DFT results

PBE0-D3(BJ)//ωB97X-D3(BJ) gives dissociative electron ionisation of an isolated SF₅ molecule giving neutral SF₄, F⁺ and 2 outgoing electrons (remark: not checked against measurements) a minimum energy thermochemically required for the reaction at 0 K of 19.20 eV.

ωB97M-V//ωB97X-D3(BJ) gives the gas-phase ligand exchange MoO2Cl2 + SiH(CH3)3 → MoH(O)2Cl + SiCl(CH3)3 an Eckart tunneling coefficient of the highest-lying transition state at 100 °C of 1, an Eckart tunneling coefficient of the highest-lying transition state at 200 °C of 1, an Eckart tunneling coefficient of the highest-lying transition state at 300 °C of 1 and an Eckart tunneling coefficient of the highest-lying transition state at 400 °C of 1.

B2GP-PLYP-D3(BJ)//ωB97X-D3(BJ) predicts that the gas-phase ion-pair formation e⁻ + Cu(OMe) → Cu⁻ + OCH3⁺ (rearranged) + e⁻ (remark: not checked against measurements) has a minimum energy thermochemically required for the reaction at 0 K of 8.61 eV.

transition-state theory with Eckart tunneling on r²SCAN-D4//ωB97X-D3(BJ) predicts that the gas-phase oxidative addition Rh(C2H4)2(acac) + HCl → RhH(C2H4)2(acac)Cl (acac: acetylacetonate) (remark: the same calculation in ωB97M-V missed its lab check on rates; may be far slower at low pressure) has a log₁₀ of the rate coefficient in cm³ molecule⁻¹ s⁻¹ at 100 °C in the high-pressure limit of -17.8, a log₁₀ of the rate coefficient in cm³ molecule⁻¹ s⁻¹ at 200 °C in the high-pressure limit of -16.8, a log₁₀ of the rate coefficient in cm³ molecule⁻¹ s⁻¹ at 300 °C in the high-pressure limit of -16.1 and a log₁₀ of the rate coefficient in cm³ molecule⁻¹ s⁻¹ at 400 °C in the high-pressure limit of -15.6.

CCSD(T)//PBE0-D3(BJ) predicts that the gas-phase reaction [Ga(SiH3)3]2 → 2 Ga(SiH3)3 (remark: not checked against measurements) has a heat of dissociation at 298 K of 94.2 kJ mol⁻¹.

r²SCAN-D4//ωB97X-D3(BJ) predicts that the gas-phase dissociative electron attachment e⁻ + RhCp(C2H4)(CO) → Rh(C2H4)(CO)⁻ + Cp (remark: not checked against measurements) has a minimum energy thermochemically required for the reaction at 0 K of 1.89 eV.

r²SCAN+rVV10 predicts that the reaction [C6H13S]* + HfCl4 → Cl* + [C6H13S]HfCl3 at a full inhibitor layer of hexanethiol (bound by HexSH + OH* → C6H13S* + H2O; 4.2 per nm²), less one molecule per cell, on amorphous HfO2 with 6.7 OH per nm² (1.19 nm² cell) (remark: not checked against measurements; a lower path may exist; from a constrained structure, not a true saddle; one patch of a glass that a learned potential made; the products lie above the transition state; the top may be a constrained point on the way into the layer) has a transition-state energy referenced to the reactants at infinite separation of -0.51 eV.

r²SCAN predicts that Hf on Ir's site at the intrinsic stacking fault on (111) in Ir (space group Fm-3m) (remark: not checked against measurements) has a ΔE_seg (site adjacent to the fault plane, nearest position, negative = segregation favored) of -0.380 eV.